Relaxed structures from a DFT study of MoCl5 adsorbed on Mo(321) precovered with 5.4 Si per nm²

They can include metastable forms and reference structures, such as a clean host or a free molecule. Learned potentials proposed many of the starting structures, and made any amorphous part.

A slab (Cl5Mo67Si6), relaxed in rev-vdW-DF2 with the first 30 atoms held:
78
Lattice="9.9571 0 0 -1.9914 11.1768 0 0 0 27.5" pbc="T T F"
Mo 0 0 6
Mo 7.966 1.863 6
Mo 5.974 3.726 6
Mo 3.983 5.588 6
Mo 1.991 7.451 6
Mo 0 9.314 6
Mo 2.987 0.532 6.841
Mo 0.996 2.395 6.841
Mo 8.961 4.258 6.841
Mo 6.97 6.121 6.841
Mo 4.978 7.983 6.841
Mo 2.987 9.846 6.841
Mo 5.974 1.065 7.683
Mo 3.983 2.927 7.683
Mo 1.991 4.79 7.683
Mo 0 6.653 7.683
Mo 7.966 8.516 7.683
Mo 5.974 10.379 7.683
Mo 8.961 1.597 8.525
Mo 6.97 3.46 8.525
Mo 4.978 5.322 8.525
Mo 2.987 7.185 8.525
Mo 0.996 9.048 8.525
Mo -0.996 10.911 8.525
Mo 3.983 0.266 9.366
Mo 1.991 2.129 9.366
Mo 0 3.992 9.366
Mo 7.966 5.854 9.366
Mo 5.974 7.717 9.366
Mo 3.983 9.58 9.366
Mo 6.975 0.806 10.179
Mo 4.984 2.661 10.189
Mo 2.973 4.521 10.164
Mo 0.985 6.385 10.195
Mo -0.998 8.246 10.207
Mo 6.976 10.11 10.196
Mo 4.019 6.92 11.034
Mo 0.065 1.314 11.089
Mo 8.027 3.187 11.059
Mo 6.027 5.057 11.055
Mo 2.032 8.778 11.064
Mo 0.052 10.631 11.08
Mo 3.021 1.816 11.912
Mo 1.026 3.699 11.916
Mo 6.989 7.419 11.943
Mo 5.005 9.278 11.88
Mo 3.04 11.148 11.892
Mo -0.985 5.586 11.97
Mo 7.959 0.534 12.627
Mo 3.952 4.281 12.591
Mo 1.985 6.137 12.63
Mo 5.975 2.414 12.697
Mo -0.026 7.981 12.692
Mo 7.961 9.809 12.722
Mo 1.026 1.028 13.639
Mo 9.009 2.886 13.625
Mo 6.99 4.721 13.588
Mo 4.989 6.585 13.611
Mo 3.084 8.495 13.587
Mo 1.082 10.362 13.609
Mo 4.053 1.618 14.271
Mo 2.08 3.554 14.291
Mo 5.955 9.197 14.341
Mo 4.062 10.984 14.307
Mo 0.078 5.359 14.367
Mo 7.756 7.18 14.57
Si 4.753 4.123 14.944
Si 8.772 0.478 15.025
Si 1.072 7.795 14.956
Si -0.873 9.509 14.983
Si 6.941 2.2 15.09
Si 2.859 6 15.091
Mo 6.176 5.615 16.317
Cl 8.721 5.771 16.455
Cl 6.351 8.093 16.511
Cl 6.701 3.176 17.097
Cl 3.75 6.118 17.167
Cl 6.491 5.837 18.68

A slab (Cl5Mo67Si6, net moment 0.7 μB), relaxed in rev-vdW-DF2 with the first 30 atoms held:
78
Lattice="9.9571 0 0 -1.9914 11.1768 0 0 0 27.5" pbc="T T F"
Mo 0 0 6
Mo 7.966 1.863 6
Mo 5.974 3.726 6
Mo 3.983 5.588 6
Mo 1.991 7.451 6
Mo 0 9.314 6
Mo 2.987 0.532 6.841
Mo 0.996 2.395 6.841
Mo 8.961 4.258 6.841
Mo 6.97 6.121 6.841
Mo 4.978 7.983 6.841
Mo 2.987 9.846 6.841
Mo 5.974 1.065 7.683
Mo 3.983 2.927 7.683
Mo 1.991 4.79 7.683
Mo 0 6.653 7.683
Mo 7.966 8.516 7.683
Mo 5.974 10.379 7.683
Mo 8.961 1.597 8.525
Mo 6.97 3.46 8.525
Mo 4.978 5.322 8.525
Mo 2.987 7.185 8.525
Mo 0.996 9.048 8.525
Mo -0.996 10.911 8.525
Mo 3.983 0.266 9.366
Mo 1.991 2.129 9.366
Mo 0 3.992 9.366
Mo 7.966 5.854 9.366
Mo 5.974 7.717 9.366
Mo 3.983 9.58 9.366
Mo 6.961 0.803 10.188
Mo 4.986 2.657 10.194
Mo 2.983 4.532 10.178
Mo 0.998 6.39 10.202
Mo -0.994 8.25 10.181
Mo 6.965 10.108 10.173
Mo 0.054 1.319 11.056
Mo 8.012 3.182 11.064
Mo 6.027 5.052 11.075
Mo 4.032 6.925 11.07
Mo 2.054 8.776 11.069
Mo 0.062 10.635 11.071
Mo 3.003 1.839 11.886
Mo 1.02 3.693 11.879
Mo -0.953 5.552 11.901
Mo 7.011 7.414 11.915
Mo 5.007 9.282 11.939
Mo 3.025 11.154 11.949
Mo 7.939 0.537 12.629
Mo 3.959 4.261 12.597
Mo 7.935 9.853 12.634
Mo 1.983 6.107 12.672
Mo -0.02 7.989 12.657
Mo 5.965 2.412 12.756
Mo 1.018 1.014 13.581
Mo 9.031 2.904 13.576
Mo 7.045 4.777 13.605
Mo 4.979 6.624 13.65
Mo 3.015 8.473 13.64
Mo 0.997 10.319 13.582
Mo 3.977 1.69 14.343
Mo 0.099 5.359 14.323
Mo 8.049 7.202 14.298
Mo 6.034 9.101 14.307
Mo 2.065 3.456 14.419
Mo 4.087 10.989 14.389
Si 4.917 4.161 14.893
Si 8.804 0.427 15.011
Si 0.894 7.78 15.014
Si -1.154 9.667 15.002
Si 7.07 2.229 15.083
Si 2.901 5.908 15.109
Cl 4.346 0.438 16.418
Cl 1.474 2.844 16.717
Mo 3.881 2.987 16.773
Cl 6.442 2.84 17.183
Cl 3.462 5.387 17.398
Cl 3.8 2.491 19.082

A slab (Cl5Mo67Si6), relaxed in rev-vdW-DF2 with the first 30 atoms held:
78
Lattice="9.9571 0 0 -1.9914 11.1768 0 0 0 27.5" pbc="T T F"
Mo 0 0 6
Mo 7.966 1.863 6
Mo 5.974 3.726 6
Mo 3.983 5.588 6
Mo 1.991 7.451 6
Mo 0 9.314 6
Mo 2.987 0.532 6.841
Mo 0.996 2.395 6.841
Mo 8.961 4.258 6.841
Mo 6.97 6.121 6.841
Mo 4.978 7.983 6.841
Mo 2.987 9.846 6.841
Mo 5.974 1.065 7.683
Mo 3.983 2.927 7.683
Mo 1.991 4.79 7.683
Mo 0 6.653 7.683
Mo 7.966 8.516 7.683
Mo 5.974 10.379 7.683
Mo 8.961 1.597 8.525
Mo 6.97 3.46 8.525
Mo 4.978 5.322 8.525
Mo 2.987 7.185 8.525
Mo 0.996 9.048 8.525
Mo -0.996 10.911 8.525
Mo 3.983 0.266 9.366
Mo 1.991 2.129 9.366
Mo 0 3.992 9.366
Mo 7.966 5.854 9.366
Mo 5.974 7.717 9.366
Mo 3.983 9.58 9.366
Mo 6.969 0.794 10.172
Mo 4.977 2.661 10.187
Mo 2.984 4.516 10.197
Mo 0.992 6.39 10.193
Mo -0.994 8.257 10.204
Mo 6.975 10.12 10.182
Mo 0.054 1.319 11.056
Mo 8.027 3.18 11.054
Mo 6.02 5.051 11.059
Mo 4.038 6.908 11.064
Mo 2.037 8.779 11.064
Mo 0.054 10.647 11.093
Mo -0.973 5.573 11.879
Mo 7.011 7.415 11.885
Mo 5.028 9.277 11.895
Mo 3.03 11.148 11.922
Mo 3.009 1.834 11.957
Mo 1.007 3.682 11.956
Mo 5.959 2.409 12.635
Mo 1.987 6.124 12.64
Mo 7.954 0.546 12.65
Mo 3.943 4.253 12.681
Mo -0.01 7.973 12.727
Mo 7.942 9.853 12.652
Mo 7.014 4.753 13.532
Mo 8.984 2.87 13.584
Mo 5.034 6.63 13.603
Mo 3.045 8.485 13.586
Mo 1.041 10.29 13.62
Mo 1.017 1.002 13.731
Mo 4.078 1.607 14.334
Mo 6.045 9.05 14.296
Mo 4.024 10.953 14.296
Mo 1.976 3.66 14.411
Mo 0.01 5.359 14.37
Mo 7.976 7.256 14.359
Si 8.776 0.311 15.025
Si 6.874 2.197 14.999
Si 5.024 4.022 14.966
Si 3.023 6.037 15.019
Si 1.124 7.703 15.008
Si -1.132 9.64 14.993
Cl 2.159 1.702 15.927
Cl 8.621 5.859 16.442
Mo 1.26 5.514 16.728
Cl 1.147 7.927 17.303
Cl 3.378 5.338 17.807
Cl 0.582 3.633 17.859

A slab (Cl5Mo67Si6), relaxed in rev-vdW-DF2 with the first 30 atoms held:
78
Lattice="9.9571 0 0 -1.9914 11.1768 0 0 0 27.5" pbc="T T F"
Mo 0 0 6
Mo 7.966 1.863 6
Mo 5.974 3.726 6
Mo 3.983 5.588 6
Mo 1.991 7.451 6
Mo 0 9.314 6
Mo 2.987 0.532 6.841
Mo 0.996 2.395 6.841
Mo 8.961 4.258 6.841
Mo 6.97 6.121 6.841
Mo 4.978 7.983 6.841
Mo 2.987 9.846 6.841
Mo 5.974 1.065 7.683
Mo 3.983 2.927 7.683
Mo 1.991 4.79 7.683
Mo 0 6.653 7.683
Mo 7.966 8.516 7.683
Mo 5.974 10.379 7.683
Mo 8.961 1.597 8.525
Mo 6.97 3.46 8.525
Mo 4.978 5.322 8.525
Mo 2.987 7.185 8.525
Mo 0.996 9.048 8.525
Mo -0.996 10.911 8.525
Mo 3.983 0.266 9.366
Mo 1.991 2.129 9.366
Mo 0 3.992 9.366
Mo 7.966 5.854 9.366
Mo 5.974 7.717 9.366
Mo 3.983 9.58 9.366
Mo 6.977 0.796 10.2
Mo 4.975 2.661 10.185
Mo 2.989 4.521 10.189
Mo 0.997 6.391 10.183
Mo -0.993 8.244 10.177
Mo 6.965 10.111 10.171
Mo 0.055 10.635 11.049
Mo 0.051 1.322 11.068
Mo 8.016 3.183 11.08
Mo 6.029 5.047 11.063
Mo 4.046 6.91 11.059
Mo 2.051 8.791 11.087
Mo 3.011 1.812 11.923
Mo 1.033 3.684 11.908
Mo -0.959 5.531 11.915
Mo 7.016 7.417 11.919
Mo 5.037 9.287 11.913
Mo 2.984 11.167 11.92
Mo 5.944 2.374 12.64
Mo 3.964 4.244 12.643
Mo 1.972 6.135 12.646
Mo -0.017 8.004 12.65
Mo 7.978 9.861 12.62
Mo 7.982 0.529 12.708
Mo 1.059 1.034 13.584
Mo 8.999 2.884 13.64
Mo 7.018 4.759 13.639
Mo 5.024 6.634 13.577
Mo 3.003 8.442 13.58
Mo 1.052 10.343 13.725
Mo 2.023 3.506 14.286
Mo 0.066 5.316 14.3
Mo 8.047 7.234 14.294
Mo 6.102 9.093 14.347
Mo 4.072 10.945 14.314
Mo 4.074 1.684 14.564
Si 6.837 2.319 14.991
Si 4.902 4.241 14.958
Si 2.906 5.912 14.99
Si 0.89 7.712 14.988
Si -1.246 9.749 15.027
Si 8.999 0.402 15.094
Cl 1.482 11.1 16.223
Cl 4.553 9.466 16.316
Mo 5.802 0.758 16.661
Cl 4.384 2.71 17.103
Cl 8.327 0.868 17.249
Cl 5.495 0.051 18.899

A slab (Cl5Mo67Si6), relaxed in rev-vdW-DF2 with the first 30 atoms held:
78
Lattice="9.9571 0 0 -1.9914 11.1768 0 0 0 27.5" pbc="T T F"
Mo 0 0 6
Mo 7.966 1.863 6
Mo 5.974 3.726 6
Mo 3.983 5.588 6
Mo 1.991 7.451 6
Mo 0 9.314 6
Mo 2.987 0.532 6.841
Mo 0.996 2.395 6.841
Mo 8.961 4.258 6.841
Mo 6.97 6.121 6.841
Mo 4.978 7.983 6.841
Mo 2.987 9.846 6.841
Mo 5.974 1.065 7.683
Mo 3.983 2.927 7.683
Mo 1.991 4.79 7.683
Mo 0 6.653 7.683
Mo 7.966 8.516 7.683
Mo 5.974 10.379 7.683
Mo 8.961 1.597 8.525
Mo 6.97 3.46 8.525
Mo 4.978 5.322 8.525
Mo 2.987 7.185 8.525
Mo 0.996 9.048 8.525
Mo -0.996 10.911 8.525
Mo 3.983 0.266 9.366
Mo 1.991 2.129 9.366
Mo 0 3.992 9.366
Mo 7.966 5.854 9.366
Mo 5.974 7.717 9.366
Mo 3.983 9.58 9.366
Mo 6.972 0.799 10.182
Mo 4.974 2.656 10.172
Mo 2.978 4.528 10.187
Mo 1.003 6.383 10.194
Mo -1 8.258 10.178
Mo 6.973 10.116 10.202
Mo 0.063 1.325 11.07
Mo 8.027 3.184 11.071
Mo 6.027 5.044 11.054
Mo 4.028 6.907 11.063
Mo 2.043 8.778 11.074
Mo 0.05 10.651 11.071
Mo 3.015 1.832 11.939
Mo -0.982 5.564 11.884
Mo 6.992 7.419 11.879
Mo 5.022 9.277 11.9
Mo 3.029 11.14 11.915
Mo 1.031 3.705 11.953
Mo 5.943 2.403 12.634
Mo 3.957 4.261 12.626
Mo -0.023 7.986 12.598
Mo 7.946 0.538 12.659
Mo 7.957 9.834 12.673
Mo 1.983 6.136 12.754
Mo 1.024 1.019 13.641
Mo 8.96 2.864 13.588
Mo 6.992 4.738 13.579
Mo 5.048 6.627 13.575
Mo 3.063 8.501 13.603
Mo 0.995 10.35 13.65
Mo 4.042 1.651 14.306
Mo 6.073 9.084 14.326
Mo 4.066 10.925 14.296
Mo 2.095 3.54 14.391
Mo -0.017 5.422 14.352
Mo 8.035 7.186 14.412
Si 0.945 7.89 14.893
Si 8.861 0.326 15.015
Si 6.805 2.216 15.004
Si 4.823 4.153 15.009
Si 3.087 5.954 15.08
Si -1.081 9.63 15.11
Cl 0.395 4.127 16.394
Cl 7.429 6.575 16.703
Mo -0.117 6.696 16.74
Cl 2.447 6.549 17.175
Cl -0.537 9.098 17.385
Cl -0.209 6.175 19.044
